- Mn8Co (I4/mmm): DFT-r2SCAN formation energy per atom -0.04 eV per atom
- Li4Ni3Ti3Nb2O16 (Cm): r²SCAN+U formation energy per atom -2.58 eV per atom
- LaAu2Si2 (I4/mmm): DFT-r2SCAN formation energy per atom -0.69 eV per atom
- BaCd (Pm-3m): revTPSS formation energy per atom -0.26 eV per atom